First-principles data

Q: What does PBEsol give for a neutral Pd vacancy in a sheet of PtPdS4 (36-atom cell)?
A: The thickness between the outermost atoms is 3.478 angstrom, the mean radial displacement of the defect's first coordination shell (positive outward) is -0.157 angstrom and the max. displacement of host atoms is 0.615 angstrom.

Q: What does PBE give for a neutral In-on-Te antisite (next to 2 Bi, 2 In and 2 Sb) in a sheet of Bi2InSbTe3Se3 (20-atom cell)?
A: The thickness between the outermost atoms is 7.766 angstrom, the mean radial displacement of the defect's first coordination shell (positive outward) is 0.045 angstrom and the max. displacement of host atoms is 0.459 angstrom.

Task: estimate the r2SCAN result for As substituting for Te in a sheet of MoTe2 (7.14% As).
Answer: thickness between the outermost atoms 3.709 angstrom, ⟨d⟩ from the doped site to its 3 NNs 2.550 angstrom and change in the in-plane area per atom -1.279 %

Task: estimate the PBE+D3(BJ) result for a freestanding sheet of brucite (MgH₂O₂) (5L).
Answer: thickness between the outermost atoms 22.41 angstrom and mean interlayer spacing ⟨d⟩ 4.595 angstrom

Task: estimate the PBE result for a (100) film of MgF2 (about 9 Å thick, with H for the outermost F).
Answer: thickness between the outermost atoms 9.049 angstrom and shortest interatomic distance between a substituted site and the remainder of the film 1.899 angstrom

Q: What does PBEsol give for a neutral Ga-on-Te antisite in a sheet of GaTe (36-atom cell)?
A: The thickness between the outermost atoms is 5.037 angstrom, the mean radial displacement of the defect's first coordination shell (positive outward) is 0.057 angstrom and the max. displacement of host atoms is 0.087 angstrom.

Task: estimate the PBE result for neutral antisite Bi on the Te sublattice (BiTe) (next to 2 Bi and 1 Sb) in a sheet of BiSbTe₃ (periodic cell with 20 atoms).
Answer: thickness between the outermost atoms 7.697 angstrom, mean radial displacement of the defect's first coordination shell (positive outward) -0.088 angstrom and max. displacement of host atoms 0.114 angstrom

Task: estimate the PBE result for a neutral Cd-site vacancy (VCd) in a sheet of Cd₂HgCl₆ (periodic cell with 27 atoms).
Answer: thickness between the outermost atoms 3.608 angstrom, mean radial displacement of the defect's first coordination shell (positive outward) 0.269 angstrom and max. displacement of host atoms 0.771 angstrom

Task: estimate the PBE+D3(BJ) result for a freestanding sheet of CNH₆F (R3m) (3L).
Answer: thickness between the outermost atoms 11.27 angstrom and mean interlayer spacing ⟨d⟩ 4.495 angstrom

Task: estimate the r2SCAN result for S substituting for Cl in a sheet of YCl (5.56% S).
Answer: thickness between the outermost atoms 6.403 angstrom, ⟨d⟩ from the doped site to its 3 NNs 2.610 angstrom and change in the in-plane area per atom 2.237 %

Task: estimate the PBEsol result for a neutral Se-site vacancy (VSe) (site 2 of 3) in a sheet of Bi₂Sb₂Se₃Te₃ (periodic cell with 20 atoms).
Answer: thickness between the outermost atoms 7.329 angstrom, mean radial displacement of the defect's first coordination shell (positive outward) -0.049 angstrom and max. displacement of host atoms 0.103 angstrom

Q: What does LDA give for a neutral P-site vacancy (VP) in a sheet of nickel thiophosphate (periodic cell with 30 atoms) (remark: doubtful)?
A: The thickness between the outermost atoms is 3.429 angstrom, the mean radial displacement of the defect's first coordination shell (positive outward) is -0.377 angstrom and the max. displacement of host atoms is 1.055 angstrom.

Task: estimate the PBEsol result for neutral antisite Se on the S sublattice (SeS) (site 2 of 3) in a sheet of ordered WS₁.₅Se₀.₅ (periodic cell with 36 atoms).
Answer: thickness between the outermost atoms 3.314 angstrom, mean radial displacement of the defect's first coordination shell (positive outward) 0.005 angstrom and max. displacement of host atoms 0.045 angstrom

Task: estimate the PBE result for a substitutional In impurity at the Ta site (InTa) in a sheet of tantalum(IV) sulfide (dopant: In, 14.3%).
Answer: thickness between the outermost atoms 3.042 angstrom, ⟨d⟩ from the doped site to its 6 NNs 2.600 angstrom and change in the in-plane area per atom 4.946 %

Q: What does PBEsol give for Si substituting for P in a sheet of Fe2PCl (25% Si)?
A: The thickness between the outermost atoms is 3.216 angstrom, the ⟨d⟩ from the doped site to its 4 NNs is 2.303 angstrom and the change in the in-plane area per atom is 0.367 %.

Q: What does PBE+D3(BJ) give for a sheet of SbVSe4 (P2/m) (1 layer)?
A: The thickness between the outermost atoms is 3.140 angstrom, the cell length a is 3.534 angstrom and the b-axis length is 6.660 angstrom.